DFT results

Formula & Space group & Functional & Mean atomic volume [Å³ per atom] \\
\hline
IrNi5 & C2/m & PET-OMat-S (machine-learned potential) & 11.5 \\